Simulation summary

LaAsO3 [P21/c] / r2SCAN meta-GGA / average Bader volume of La 18.2 Å³ / average Bader volume of As 15.0 Å³ / average Bader volume of O 14.2 Å³
La8Bi3Sb3 [C2] / r²SCAN+rVV10 / average Bader volume of La 26.2 Å³ / average Bader volume of Bi 43.5 Å³ / average Bader volume of Sb 42.0 Å³
C<sub>5</sub>H<sub>12</sub>ClNO<sub>2</sub> [P2<sub>1</sub>] / r²SCAN+rVV10 / average Bader volume of C 7.5 Å³ / average Bader volume of H 5.1 Å³ / average Bader volume of O 17.7 Å³ / average Bader volume of N 12.5 Å³ / average Bader volume of Cl 34.2 Å³
SbSe<sub>3</sub>Te<sub>4</sub>Y<sub>8</sub> [R-3m] / r²SCAN+rVV10 / average Bader volume of Y 16.9 Å³ / average Bader volume of Sb 39.6 Å³ / average Bader volume of Te 40.6 Å³ / average Bader volume of Se 32.3 Å³
C<sub>19</sub>H<sub>16</sub>BrP [P2<sub>1</sub>] / r²SCAN+rVV10 / average Bader volume of C 10.6 Å³ / average Bader volume of H 6.8 Å³ / average Bader volume of P 18.6 Å³ / average Bader volume of Br 32.7 Å³
MnO<sub>6</sub>Sn<sub>2</sub>Zn [R3] / r²SCAN+U / average Bader volume of Zn 9.5 Å³ / average Bader volume of Mn 10.3 Å³ / average Bader volume of Sn 10.2 Å³ / average Bader volume of O 12.9 Å³
Bi<sub>2</sub>Cl<sub>8</sub>K [Cmmm] / r²SCAN+rVV10 / average Bader volume of K 23.6 Å³ / average Bader volume of Bi 19.0 Å³ / average Bader volume of Cl 29.4 Å³
Gd<sub>3</sub>Ir [Pnma] / r2SCAN meta-GGA / average Bader volume of Gd 25.6 Å³ / average Bader volume of Ir 35.3 Å³